According to r2SCAN, Na2CuFe3O8 (P2) has a calculated band gap of 0.46 eV.
According to r2SCAN, Rb4TeBr2 (R-3m) has a volume of 52.7 Å³ per atom.